Calculated properties

r2SCAN predicts that TaPO5 in P4/nmm (at 20 gigapascals) has a total (electronic + ionic) dielectric constant of 13.1.
HSE06 gives magnesium metastannate (MgSnO3) in Cmcm a theoretical band gap of 3.72 eV. As measured, MgSnO3 (phase not stated) has an optical gap of 3.38 eV (film, direct allowed, spray-deposited from 1:1 Mg:Sn solution, annealed at 500 C, Tauc plot).
PBEsol gives BaZnOSe in P3m1 a GH of 22.40 GPa, a polycrystalline Young's modulus (Hill) of 59.48 GPa, an elastic constant C11 of 100.9 GPa, an elastic constant C12 of 46.97 GPa and an elastic constant C13 of 39.85 GPa.
HSE06 gives ZnPt3V2 in P4/mmm ([001] axis strained uniaxially by +1.5%) a theoretical band gap of 0.00 eV.
r2SCAN predicts that InB3N4 in Cm (-1% isotropic strain within the (001) plane) has a longest center-to-vertex distance in the N coordination polyhedron of 1.596 angstrom and a relative change in the (001) interplanar spacing of 0.794 %.
r2SCAN+D3(BJ) predicts that silicon diselenide (SiSe2) in Pa-3 has a density of electronic states g(E) within roughly 0.4 eV on either side of the Fermi level of 0.334 states/eV per atom and a total energy with respect to the I-42d structure of 487.4 meV atom⁻¹.
PBEsol gives MgHgSiGeP4 in I-4 a total (electronic + ionic) dielectric constant of 14.6.
PBEsol predicts that AlGa2In3As6 in P-4m2 has an elastic constant C44 of 42.00 GPa, a Poisson's ratio (Hill) of 0.277, an empirically estimated Vickers hardness of 4.870 GPa, a longitudinal sound speed in the polycrystalline material of 4.461 km s⁻¹, an aggregate shear-wave velocity VS of 2.479 km s⁻¹ and an elastic-constant Debye temperature TD of 279.9 K.
LDA gives SnZnAg2 in I-4m2 (remark: doubtful: it includes the strain energy of another functional's geometry) a formation energy per atom of 0.06 eV/atom.
HSE06 gives Sc3Se2S2 in C2/m (+2% isotropic strain within the (001) plane) a mean atomic volume of 21.8 Å^3/atom.
r2SCAN predicts that La3Au3Bi2SbH3 in R3 has a mean atomic volume of 21.8 Å^3/atom.
r2SCAN+rVV10 predicts that InVSbF6 in P3 (+1% isotropic strain within the (0001) plane) has a unit-cell parameter a of 5.901 angstrom, a cell length c of 4.784 angstrom, a mass density of 4.622 g/cm^3, a nearest-neighbor distance averaged over all atoms of 2.080 angstrom, a min. V–1NN distance of 2.034 angstrom and a longest center-to-vertex distance in the V coordination polyhedron of 2.154 angstrom.